DFT results

When La2AgCuO2Se2 (Pccm) is calculated with HSE06, the net magnetic moment μ is 0.00 μB per atom.

We ran r2SCAN+rVV10 on Cs9Rb10In(N3)20 (P1) and found that its net magnetic moment μ is 0.00 μB per atom.

We ran r2SCAN on Li2Cu2SiTe3Se (Pmn21) and found that its net magnetic moment μ is 0.00 μB per atom.

We ran r2SCAN+D4 on PtAuSe4 (P2/m) and found that its net magnetic moment μ is 0.00 μB per atom.